[r2SCAN meta-GGA] cubic Co2LiSi (Fm-3m), using the Co2FeSi cell parameters: density of states within about 0.2 eV of the Fermi level = 0.447 states/eV per atom, mean Fermi velocity = 4.873 10⁵ m/s, shear modulus (Hill average) = 100.0 GPa, Young's modulus (Hill average) = 233.8 GPa, elastic constant C11 = 241.6 GPa, elastic constant C12 = 55.50 GPa
[WC] hexagonal titanium(III) nitride (TiN) (P-6m2), using the MoN cell parameters: net moment = 0.31 μB/atom
[DFT (PBEsol)] HgZnSeTe (Pmn21), +1% uniaxial strain along [100]: volume = 28.1 Å³/atom
[PET-MAD-S 1.6 (machine-learned potential)] tetragonal SrAg2Al2 (P4/nmm) (remark: without LO-TO splitting): top optical phonon = 251 cm-1
[PET-MAD-S 1.6 (machine-learned potential)] orthorhombic ZnGa2Po4 (Ama2): volume = 33.1 Å³/atom
[DFT (PBEsol)] cubic CaIn (Pm-3m): elastic constant C44 = 39.85 GPa, Poisson's ratio (Hill average) = 0.268
[SCAN+rVV10] orthorhombic MgZrPt4Ga2 (Amm2), (001) in-plane biaxial strain of +3%, no out-of-plane cell relaxation: calculated band gap = 0.00 eV
[PET-OMat-S (machine-learned potential)] hexagonal SrAuNi4 (P-6m2) (remark: without LO-TO splitting): top optical phonon = 257 cm-1
[DFT (PBEsol)] tetragonal Ta2CrOs (P4/mmm): volume = 15.0 Å³/atom
[DFT (PBEsol)] trigonal ScAl6GaN8 (P3m1), [0001] axis strained uniaxially by +1.2%: median energy of the optical transitions = 7.703 eV, energy relative to the unstrained cell = 1.369 meV/atom, uniaxial stress, positive in tension = 3.476 GPa
[HSE06 hybrid DFT] In4PAsSb2 (P-4m2): calculated band gap = 0.21 eV
[HSE06 hybrid DFT] monoclinic CmS2 (P21/m): net moment = 0.00 μB/atom
[BEEF-vdW] tetragonal MnCu4S5 (I-4), -2% biaxial strain parallel to (001) (remark: doubtful: the smearing may have much effect on the result): net moment = 0.11 μB/atom
[HSE06+D3(BJ)] trigonal ZrP2O6F2 (P-3m1): calculated band gap = 6.10 eV
[PBEsol+SOC] AgFe2SbTe4 (I-42m) (remark: not the ground state): net moment = 0.79 μB/atom
[r2SCAN meta-GGA] trigonal LaCeCu2Si2 (P-3m1): energy of formation = -0.66 eV/atom
[r²SCAN+D4] tetragonal MgZnSiAl2 (I4mm): volume = 17.4 Å³/atom
[DFT (PBEsol)] orthorhombic In3AlP2Sb2 (Amm2), [100] axis strained uniaxially by +2%: volume = 28.6 Å³/atom
[DFT (PBEsol)] hexagonal PtAl3 (P63/mmc): volume = 15.8 Å³/atom
[r2SCAN meta-GGA] tetragonal Cd4MnS4Se (I-4), ferromagnetic configuration: energy of formation = -0.84 eV/atom
[N12] monoclinic Zr2V2C3 (C2/m) (remark: doubtful: it includes the strain energy of another functional's geometry): energy of formation = -0.71 eV/atom
[HSE06+D3] bromoform (CHBr3) (P63), at p = 4 GPa: calculated smallest direct gap = 4.841 eV
[DD-RSH-CAM] trigonal zirconium(IV) molybdate (ZrMo2O8) (P-3m1), [1-100] axis strained uniaxially by +2%: calculated smallest direct gap = 6.225 eV
[optPBE-vdW] trigonal Ba2PbMnO6 (P-3m1), uud spin arrangement (remark: doubtful): energy relative to the parallel start = -29.26 meV per Mn atom